Crystal; Symmetry; System; measured; Functional; Result
indium gallium zinc oxide; R3m, no. 160; -; InGaZnO4 (phase not stated): band gap = 3.4 eV; HSE06@PBE; "calculated widest gap near the Fermi level 2.861 eV; calculated gap between filled and empty levels 2.861 eV"
ZrNiSi2; Pmn21; (010) surface, 17.2 Å film; -; PW91; density of states within about 0.2 eV of the Fermi level 0.449 states/eV per atom
CdIn3; P63/mmc; (0001) surface, 10.8 Å film; -; DFT (PBEsol); work function 3.87 eV
Si₄TiV; Amm2, no. 38; -; -; revPBE; density of states within about 0.2 eV of the Fermi level 0.541 states/eV per atom
mitrofanovite Pt₃Te₄; -; (10-11)-oriented surface, 6.9 Å film; -; DFT (PBE); work function 4.74 eV
Bi₃La₅; P6₃/mcm, no. 193; Bi-site Sn, 8.33% Sn; -; PBE+D3(BJ); density of states within about 0.4 eV of the Fermi level 0.923 states/eV per atom
NbW2Mo3; C2/m; -; -; r2SCAN meta-GGA; density of states within about 0.2 eV of the Fermi level 0.452 states/eV per atom
Si2CGe; Pmn21; -; -; DFT (PBEsol); density of states within about 0.2 eV of the Fermi level 0.111 states/eV per atom
ordered In₀.₈Ga₀.₂As; Cm, no. 8; neutral Ga on the In site (site 3 of 4), 30-atom cell; -; DFT (PBE); "mean outward shift of the defect site's first shell of neighbours -0.133 Å; largest shift of a host atom 0.154 Å"
N₇Sc₄Y₃; C2/m, no. 12; -; -; DFT (PBE); mean distance from Y to its 6 nearest neighbours 2.393 Å
Hf5ZrN6; C2/m; -; -; DFT (PBEsol); energy of formation -1.98 eV per atom
CPb₃Si₂; I-4m2, no. 119; (100)-oriented surface, 4.1 Å film; -; PW91; work function 4.41 eV
CoPW; Pnma, no. 62; (001)-oriented surface, 6.7 Å film; -; r2SCAN meta-GGA; "mean distance to the nearest neighbour 2.235 Å; distance between the film's outermost nuclei 5.512 Å; shortest distance between two atoms 2.139 Å"
orthorhombic PtSi; Pnma; Sn substituting for Si, 12.5% Sn; -; r2SCAN meta-GGA; density of states within about 0.4 eV of the Fermi level 0.234 states/eV per atom
α-Zr; P63/mmc; (10-10) surface, 8.3 Å film; Zr (α (hcp), P63/mmc): mean surface energy = 1.9 J/m²; PET-OMAD-S (machine-learned potential); surface energy 1.67 J/m²
ordered Ge₀.₈₇₅Si₀.₁₂₅; Cmm2, no. 35; -; -; optB88-vdW; calculated gap between filled and empty levels 0.023 eV